solid Si3NH9 (SMILES [SiH3]N([SiH3])[SiH3]) (molecular crystal, space group P-1, 2 formula units per primitive cell) was studied in rev-vdW-DF2 (remark: this method missed its lab check on differences between like compounds; probably too high, as the crystal has no thermal expansion or disorder), where its sublimation entropy at 298 K and 1 bar equals 188 J/(mol K). the sublimation 1/2 Zr2(acac)2(OiPr)6(s) → ZrC14H28O5(g) (molecular crystal, space group P-1, 1 formula unit per primitive cell) was studied in rev-vdW-DF2 (remark: this method missed its lab check on differences between like compounds; probably too high, as the crystal has no thermal expansion or disorder; the volume may be wrong, to judge by measurements), where its sublimation entropy at 298 K and 1 bar equals 307 J/(mol K). solid Bi(Me)3 (molecular crystal, space group P-1, 2 formula units per primitive cell) was studied in rev-vdW-DF2 (remark: this method missed its lab check on differences between like compounds; probably too high, as the crystal has no thermal expansion or disorder), where its sublimation entropy at 298 K and 1 bar equals 163 J/(mol K). the solid phase of HfBr₄ (molecular crystal, space group Pa-3, 8 formula units per primitive cell, hypothetical packing copied from the Ti analogue) was studied in rev-vdW-DF2 (remark: this method missed its lab check on differences between like compounds; probably too high, as the crystal has no thermal expansion or disorder; the real compound may be bridged, and far less volatile), where its sublimation entropy at 298 K and 1 bar equals 161 J/(mol K). the sublimation Cu4(C3F5O2)4(s) → Cu4(C3F5O2)4(g) (C3F5O2 has SMILES O=C([O-])C(F)(F)C(F)(F)F) (molecular crystal, space group P-1, 2 formula units per primitive cell, an ordered model of a disordered crystal) was studied in rev-vdW-DF2 (remark: this method missed its lab check on differences between like compounds; probably too high, as the crystal has no thermal expansion or disorder; the crystal's bond lengths may be wrong, to judge by measurements; a very soft mode may overstate the entropy and pressure), where its sublimation entropy at 298 K and 1 bar equals 301 J/(mol K). solid Hf(C9H27Si4)(NMe2)3 (C9H27Si4 has SMILES C[Si](C)(C)[Si-]([Si](C)(C)C)[Si](C)(C)C) (molecular crystal, space group R3c, 2 formula units per primitive cell) was studied in rev-vdW-DF2 (remark: this method missed its lab check on differences between like compounds; probably too high, as the crystal has no thermal expansion or disorder), where its sublimation entropy at 298 K and 1 bar equals 244 J/(mol K).